First-principles data

Sr2TiSnO6(100) surface [I4/m], 8.5 Å thick layer | PBE0 | electron affinity χ 2.9 eV
CdPbSSe(11-20) surface [R3m], 6.1 Å thick layer | HSE06@PBE | electron affinity χ 2.9 eV
tin monosulfide(010) surface [Pnma], 6.0 Å thick layer | HSE06@PBE | electron affinity χ 4.1 eV; vs experiment: SnS (Pnma): electron affinity 3.65 eV (single crystal, 300 K, XPS and IPES)
alpha-cristobalite-like carbon dioxide(001) surface, 9.9 Å thick layer | WC | electron affinity χ 3.6 eV
cubic silver oxide(111) surface [Pn-3m], 5.4 Å thick layer | HSE | electron affinity χ 4.4 eV
bismuth indate(100) surface [Pnma], 6.1 Å thick layer | GGA-PBEsol | electron affinity χ 4.0 eV
ScIn2N3(100) surface [Cmc21], 16.0 Å thick layer | GGA-PBE | electron affinity χ 4.3 eV
rhombohedral antimony selenide, 2D slab, layer number N = 1 | PBE+D3(BJ) | electron affinity χ 4.8 eV; vs experiment: Sb2Se3 (Pnma): electron affinity 4.15 eV
PbSnSe2(11-20) surface [R-3m], 8.7 Å thick layer | GGA-PBE | electron affinity χ 3.7 eV
NbSe2Br2, sheet | optB88-vdW | electron affinity χ 4.4 eV
ordered Zn0.5Hg0.5Te(11-20) surface [R3m], 4.5 Å thick layer | r²SCAN+rVV10 | electron affinity χ 3.6 eV
B3 aluminum phosphide(110) surface, 5.8 Å thick layer | RPBE+D3 | electron affinity χ 5.1 eV
CSi3 [P3m1], (11-20) surface, 8.4 Å film | optB88-vdW | electron affinity χ 4.6 eV
Ge2PBr, 2D slab | GGA-PBEsol | electron affinity χ 4.2 eV
YSc2N3, (110) film, about 9 Å thick ({100} on the underlying cubic axes), with Al for the outermost Y | r²SCAN+D3(BJ)-ATM | electron affinity χ 3.4 eV
SiGeO4 [Cmmm], (100) surface, 12.3 Å film | GGA-PBE | electron affinity χ 5.6 eV
wurtzite boron phosphide(11-20) surface, 4.8 Å thick layer | PBE+D4 | electron affinity χ 5.6 eV
ordered In0.5Ga0.5Se, 2D slab | PBEsol+D3 (remark: doubtful) | electron affinity χ 3.6 eV
CaSc2ZrO6(010) surface [P21/c], 10.3 Å thick layer | GGA-PBEsol | electron affinity χ 3.4 eV
Al4PAsSb2(010) surface [Cm], 4.1 Å thick layer | HSE | electron affinity χ 3.4 eV
ordered Ga0.5Al0.5As(11-20) surface [R3m], 10.0 Å thick layer | r²SCAN | electron affinity χ 4.3 eV
Al5GaN6(10-10) surface [P31m], 4.7 Å thick layer | GGA-PBEsol | electron affinity χ 3.5 eV
ordered ZnS0.5Se0.5(11-20) surface [R3m], 7.8 Å thick layer | DFT-LDA | electron affinity χ 3.7 eV
SnCd2Te3(100) surface [I4/mmm], 8.8 Å thick layer | GGA-PBE | electron affinity χ 4.7 eV
LuNaSSe(100) surface [I41md], 11.2 Å thick layer | r²SCAN | electron affinity χ 2.7 eV
GaAlO3 [R-3], (0001) surface, 8.9 Å film | WC | electron affinity χ 3.2 eV
Ga2AlAsSb2(100) surface [Imm2], 8.6 Å thick layer | r²SCAN | electron affinity χ 4.1 eV
Al2NP(11-20) surface [R3m], 5.2 Å thick layer | RPBE | electron affinity χ 4.2 eV
rock-salt lead selenide(110) surface [Fm-3m], 11.0 Å thick layer | WC | electron affinity χ 4.3 eV; vs experiment: PbSe (Fm-3m): electron affinity 4.2 eV
MgGeBr6 [R3], 2D slab, 2 layers thick | HSE | electron affinity χ 5.4 eV
anti-CdCl2-type cesium oxide(11-20) surface [R-3m], 8.2 Å thick layer | HSEsol | electron affinity χ 1.0 eV; vs experiment: Cs2O (R-3m): electron affinity 0.6 eV
Zn3SSe2 [P63mc], (10-10) surface, 6.9 Å film | RPBE+U | electron affinity χ 3.6 eV